Simulation summary

## trigonal AlGa3Mg2N4 (No. 156)
HSE06 hybrid DFT results
calculated band gap E_g: 2.52 eV

## cubic BaO3Sb (No. 221)
r2SCAN meta-GGA results
magnetic moment: 0.00 Bohr magnetons per atom

## LaFe12B6 (R-3m)
r2SCAN meta-GGA results
formation enthalpy: -0.16 eV per atom

## tetragonal LaMgSn (No. 139)
DFT (PBEsol) results
ρ_ph(300 K) along the most conductive axis: 52.96 μΩ·cm
maximum-to-minimum directional resistivity ratio: 1.71
Ziman resistivity ρ_e-ph at T = 77 K: 11.59 μΩ·cm
phonon-limited (1/ρ)(dρ/dT) at T = 300 K: 0.35 % per K
electron momentum relaxation time at 300 K (Drude model): 12.2 fs
plasma frequency (PBEsol): 2.56 eV

## PuCo6Ni6B6 (R-3m)
PBEsol, quasi-harmonic to first order results
α_L (directional mean, 300 K, PBEsol): 7.6 ppm/°C
average linear thermal expansion coefficient from 300 to 1000 K calculated with PBEsol: 9.0 ppm/°C
Grüneisen γ (PBEsol, 300 K): 1.46
PBEsol thermal pressure coefficient at 300 K: 5.26 MPa/K

## cubic DyPd2Sn (No. 225)
r2SCAN meta-GGA results
remark: 4f moments left out
magnetic moment: 0.00 Bohr magnetons per atom

## tetragonal GeMoZr (No. 139)
r2SCAN meta-GGA results
magnetic moment: 0.00 Bohr magnetons per atom

## orthorhombic Cs3Se4Ta (No. 62)
r2SCAN+rVV10 results
formation enthalpy: -1.41 eV per atom

## GeSiO4 (Cmcm)
r2SCAN meta-GGA results
bulk modulus B_0: 141 GPa

## monoclinic Cu2LiO4Ta (No. 15)
DFT (PBEsol) results
average volume per atom: 11.6 A^3/atom

## HfTiO (P3m1)
r2SCAN meta-GGA results
magnetic moment: 0.00 Bohr magnetons per atom

## tetragonal LuMgPd2 (No. 123)
r2SCAN meta-GGA results
calculated band gap E_g: 0.00 eV